Simulation summary

Task: estimate the rev-vdW-DF2 result for the Al-terminated θ-CuAl₂(001) slab with one C-for-Al substitution in its top atomic layer (C does not stay on-site when relaxed) (remark: this method missed its lab check on pure metals).
Answer: substitutional incorporation energy (C supplied by gaseous CH₄ minus 2 H₂, displaced Al going to crystalline Al) 2.92 eV and E_seg (vs. equivalent site 4.7 Å deep, negative when this site is preferred) -0.58 eV

Task: estimate the rev-vdW-DF2 result for one tin atom incorporated on the silicon sublattice of NiSi at 0.3 Å below the Ni/Si-terminated (111) face (unit cell with b < a < c) (remark: this method missed its lab check on pure metals).
Answer: formation energy of substitutional Sn on the Si site (relative to bulk solid α-Sn and Si) -0.22 eV and E_seg (vs. equivalent site 4.9 Å deep, negative when this site is preferred) -1.43 eV

Task: estimate the r²SCAN+rVV10 on rescaled rev-vdW-DF2 geometries result for Sn in place of one Rh atom 1.8 Å below the Rh(100) surface (remark: the same calculation in rev-vdW-DF2 missed its lab check on pure metals).
Answer: formation energy of substitutional Sn on the Rh site (relative to bulk solid α-Sn and Rh) -0.73 eV and E_seg (vs. equivalent site 3.7 Å deep, negative when this site is preferred) -0.14 eV

Task: estimate the RPBE on rescaled rev-vdW-DF2 geometries result for Mo(110) with one Mo atom 2.1 Å below the surface replaced by S (remark: the same calculation in rev-vdW-DF2 missed its lab check on pure metals).
Answer: substitutional formation energy E_f (μ_S from gaseous H₂S minus H₂, μ_Mo from bulk solid Mo) 1.80 eV and E_seg (vs. equivalent site 4.4 Å deep, negative when this site is preferred) 0.15 eV

Task: estimate the RPBE on rescaled rev-vdW-DF2 geometries result for substitutional O on one Si site 3.2 Å below the Si-terminated Mo₃Si(110) surface (O does not stay on-site when relaxed) (remark: the same calculation in rev-vdW-DF2 missed its lab check on pure metals).
Answer: substitutional formation energy E_f (μ_O from gaseous H₂O minus H₂, μ_Si from bulk solid Si) 4.32 eV

Task: estimate the rev-vdW-DF2 result for W in place of one Ru atom 1.3 Å below the Al-terminated RuAl(100) surface (remark: this method missed its lab check on pure metals).
Answer: energy to replace one ruthenium atom with tungsten using the elemental solids as reservoirs 2.17 eV and E_seg (vs. equivalent site 4.3 Å deep, negative when this site is preferred) 0.89 eV

Q: What does RPBE on r²SCAN geometries give for Cu_Ti in a-Ti₄₇N₃₃O₂₀ (averaged over sites) (remark: not checked against measurements; a learned potential made the glass)?
A: The substitution energy relative to bulk Cu and bulk Ti is 3.13 eV.

Q: What does r²SCAN+rVV10 on rescaled rev-vdW-DF2 geometries give for Ti in place of one Ru atom 3.9 Å below the stepped Ru(10-15) surface (remark: the same calculation in rev-vdW-DF2 missed its lab check on pure metals)?
A: The energy to replace one ruthenium atom with titanium using the elemental solids as reservoirs is -1.30 eV.

Task: estimate the rev-vdW-DF2 result for substitutional Cl on one Sc site 4.8 Å below the Sc-terminated ScSi(010) surface (axes c < a < b, Cl relaxes off the site) (remark: this method missed its lab check on pure metals; metastable, as a structure with a displaced host atom lies over 1 eV lower).
Answer: incorporation energy of Cl in place of Sc (Cl supplied by gaseous HCl minus ½ H₂, displaced atom going to crystalline Sc) 3.54 eV

Q: What does RPBE on rescaled rev-vdW-DF2 geometries give for a single Ru-for-Nb substitution 4.1 Å under the terminating Si plane of NbSi₂(101̄2) (remark: the same calculation in rev-vdW-DF2 missed its lab check on pure metals)?
A: The energy to replace one niobium atom with ruthenium using the elemental solids as reservoirs is 0.67 eV.

Q: What does r²SCAN+rVV10 on rescaled rev-vdW-DF2 geometries give for a single Ge-for-Co substitution 3.8 Å under the terminating Si plane of CoSi₂(111) (remark: the same calculation in rev-vdW-DF2 missed its lab check on pure metals; the thin clean slab is slightly more stable with its upper planes slid)?
A: The formation energy of substitutional Ge on the Co site, referenced to solid Ge and ferromagnetic solid Co is 2.19 eV.

Task: estimate the r²SCAN+rVV10 on rescaled rev-vdW-DF2 geometries result for Cl in place of one Si atom 0.6 Å below the Ni-terminated δ-Ni2Si(100) surface (axes b < a < c, Cl relaxes off the site) (remark: the same calculation in rev-vdW-DF2 missed its lab check on pure metals; the clean slab may be magnetic).
Answer: incorporation energy of Cl in place of Si (Cl supplied by gaseous HCl minus ½ H₂, displaced atom going to crystalline Si) 0.55 eV

Q: What does rev-vdW-DF2 give for a single Hf-for-Ta substitution 0.8 Å under the terminating Si plane of TaSi₂(101̄2) (remark: this method missed its lab check on pure metals)?
A: The energy to replace one tantalum atom with hafnium using the elemental solids as reservoirs is -0.27 eV and the E_seg (vs. equivalent site 4.2 Å deep, negative when this site is preferred) is -0.23 eV.

Q: What does BEEF-vdW on rescaled rev-vdW-DF2 geometries give for Pd(111) with one Pd atom 4.5 Å below the surface replaced by Mg (remark: the same calculation in rev-vdW-DF2 missed its lab check on pure metals)?
A: The energy to replace one palladium atom with magnesium using the elemental solids as reservoirs is -2.19 eV.

Task: estimate the rev-vdW-DF2 result for Cl in place of one Si atom in the top plane of the Mo/Si-terminated tetragonal MoSi2(110) surface (Cl relaxes off the site) (remark: this method missed its lab check on pure metals).
Answer: incorporation energy of Cl in place of Si (Cl supplied by gaseous HCl minus ½ H₂, displaced atom going to crystalline Si) -0.30 eV and E_seg (vs. equivalent site 4.5 Å deep, negative when this site is preferred) -4.00 eV

Task: estimate the r²SCAN+rVV10 on rescaled rev-vdW-DF2 geometries result for Al in place of one Si atom in the top plane of the Si-terminated PtSi(011) surface (axes b < a < c) (remark: the same calculation in rev-vdW-DF2 missed its lab check on pure metals).
Answer: energy to replace one silicon atom with aluminum using the elemental solids as reservoirs -0.52 eV and E_seg (vs. equivalent site 5.1 Å deep, negative when this site is preferred) 0.37 eV